DFT results

According to diffusion Monte Carlo on cohesion (with LDA's fixed nodes), orthorhombic Al(SeH)Se (#29) has a cohesive energy E_coh from diffusion quantum Monte Carlo of 3.41 eV per atom.
According to diffusion Monte Carlo on cohesion (with LDA's fixed nodes), triclinic Mg₄ZrN₄ (magnesium zirconium nitride) (#2) has a cohesive energy E_coh from diffusion quantum Monte Carlo of 4.52 eV per atom.
According to diffusion Monte Carlo on cohesion (with LDA's fixed nodes), tetragonal BaZrN₂ (barium zirconium nitride) (#129) has a cohesive energy E_coh from diffusion quantum Monte Carlo of 5.86 eV per atom.
At the diffusion Monte Carlo on cohesion (with LDA's fixed nodes) level, orthorhombic K₂CaBr₄ (potassium calcium bromide) (#55) shows a cohesive energy E_coh from diffusion quantum Monte Carlo of 3.53 eV per atom.
According to diffusion Monte Carlo on cohesion (with LDA's fixed nodes), orthorhombic NaCN₂H (#57) has a cohesive energy E_coh from diffusion quantum Monte Carlo of 4.49 eV per atom.
At the diffusion Monte Carlo on cohesion (with LDA's fixed nodes) level, tetragonal MgBeTe₂ (magnesium beryllium telluride) (#122) shows a cohesive energy E_coh from diffusion quantum Monte Carlo of 3.23 eV per atom.
At the diffusion Monte Carlo on cohesion (with LDA's fixed nodes) level, trigonal BaMg₂P₂ (barium magnesium phosphide) (#164) shows a cohesive energy E_coh from diffusion quantum Monte Carlo of 3.45 eV per atom.
According to diffusion Monte Carlo on cohesion (with LDA's fixed nodes), tetragonal CaC₂ (calcium carbide) (#139) has a cohesive energy E_coh from diffusion quantum Monte Carlo of 5.86 eV per atom.
According to diffusion Monte Carlo on cohesion (with LDA's fixed nodes), CsTe4 (Pbcm) has a cohesive energy E_coh from diffusion quantum Monte Carlo of 2.48 eV per atom.
At the diffusion Monte Carlo on cohesion (with LDA's fixed nodes) level, wurtzite LiCl shows a cohesive energy E_coh from diffusion quantum Monte Carlo of 3.60 eV per atom. Experimentally, LiCl (Fm-3m) has a cohesive energy of 682 kJ/mol (heats of formation).
At the diffusion Monte Carlo on cohesion (with LDA's fixed nodes) level, K2SbF5 (Cmcm) shows a cohesive energy E_coh from diffusion quantum Monte Carlo of 3.85 eV per atom.
According to diffusion Monte Carlo on cohesion (with LDA's fixed nodes), weberite-type Na₂Te₂O₇ has a cohesive energy E_coh from diffusion quantum Monte Carlo of 3.53 eV per atom.
At the diffusion Monte Carlo on cohesion (with LDA's fixed nodes) level, monoclinic Li₅SbO₅ (#12) shows a cohesive energy E_coh from diffusion quantum Monte Carlo of 4.33 eV per atom.
According to diffusion Monte Carlo on cohesion (with LDA's fixed nodes), monoclinic NaBaPS₄ (#11) has a cohesive energy E_coh from diffusion quantum Monte Carlo of 3.87 eV per atom.
According to diffusion Monte Carlo on cohesion (with LDA's fixed nodes), orthorhombic Sc₂S₃ (scandium sulfide) (#70) has a cohesive energy E_coh from diffusion quantum Monte Carlo of 5.46 eV per atom. In the lab, it shows a cohesive energy of 5.71 eV per atom (heats of formation).
According to diffusion Monte Carlo on cohesion (with LDA's fixed nodes), hexagonal LiSiB (#186) has a cohesive energy E_coh from diffusion quantum Monte Carlo of 4.182 eV per atom.
According to diffusion Monte Carlo on cohesion (with LDA's fixed nodes), ilmenite-type MgSiO₃ has a cohesive energy E_coh from diffusion quantum Monte Carlo of 5.94 eV per atom.
According to diffusion Monte Carlo on cohesion (with LDA's fixed nodes), orthorhombic NaTeF₅ (#57) has a cohesive energy E_coh from diffusion quantum Monte Carlo of 3.53 eV per atom.
At the diffusion Monte Carlo on cohesion (with LDA's fixed nodes) level, zinc-blende BP shows a cohesive energy E_coh from diffusion quantum Monte Carlo of 5.20 eV per atom. In the lab, it shows a cohesive energy of 984 kJ/mol (heats of formation).
According to diffusion Monte Carlo on cohesion (with LDA's fixed nodes), K2NHS2O6 (C2/c) has a cohesive energy E_coh from diffusion quantum Monte Carlo of 4.12 eV per atom.
At the diffusion Monte Carlo on cohesion (with LDA's fixed nodes) level, monoclinic TeSe₂ (#5) shows a cohesive energy E_coh from diffusion quantum Monte Carlo of 2.382 eV per atom.
According to diffusion Monte Carlo on cohesion (with LDA's fixed nodes), BaZrSi3O9 (P-6c2) has a cohesive energy E_coh from diffusion quantum Monte Carlo of 6.652 eV per atom.
At the diffusion Monte Carlo on cohesion (with LDA's fixed nodes) level, Na2BaS2 (P-3m1) shows a cohesive energy E_coh from diffusion quantum Monte Carlo of 3.73 eV per atom.
At the diffusion Monte Carlo on cohesion (with LDA's fixed nodes) level, Li2SrSiSe4 (I-42m) shows a cohesive energy E_coh from diffusion quantum Monte Carlo of 3.92 eV per atom.
At the diffusion Monte Carlo on cohesion (with LDA's fixed nodes) level, Rb3SbSe3 (P213) shows a cohesive energy E_coh from diffusion quantum Monte Carlo of 2.99 eV per atom.
At the diffusion Monte Carlo on cohesion (with LDA's fixed nodes) level, cubic Rb₂LiSbCl₆ (#225) shows a cohesive energy E_coh from diffusion quantum Monte Carlo of 3.09 eV per atom.
At the diffusion Monte Carlo on cohesion (with LDA's fixed nodes) level, monoclinic K₃YF₆ shows a cohesive energy E_coh from diffusion quantum Monte Carlo of 4.773 eV per atom.
According to diffusion Monte Carlo on cohesion (with LDA's fixed nodes), rock-salt BaO has a cohesive energy E_coh from diffusion quantum Monte Carlo of 5.01 eV per atom. Experiment gives it a cohesive energy of 241 kcal/mol (298 K).
At the diffusion Monte Carlo on cohesion (with LDA's fixed nodes) level, triclinic Na₄SiO₄ (#2) shows a cohesive energy E_coh from diffusion quantum Monte Carlo of 4.53 eV per atom.
At the diffusion Monte Carlo on cohesion (with LDA's fixed nodes) level, rhombohedral NaSr₃SbO₆ (#167) shows a cohesive energy E_coh from diffusion quantum Monte Carlo of 4.96 eV per atom.
According to diffusion Monte Carlo on cohesion (with LDA's fixed nodes), Mg3(BO3)F3 (P63/m) has a cohesive energy E_coh from diffusion quantum Monte Carlo of 5.55 eV per atom.
At the diffusion Monte Carlo on cohesion (with LDA's fixed nodes) level, BaB2Se6 (Cmce) shows a cohesive energy E_coh from diffusion quantum Monte Carlo of 3.94 eV per atom.